First-principles data

We ran MS-B86bl on ZrTa2Ge6 [C222] (remark: doubtful: it includes the strain energy of another functional's geometry) and found that its mixing enthalpy with respect to P6222 ZrGe2 and P6222 TaGe2 is -12.41 meV/atom.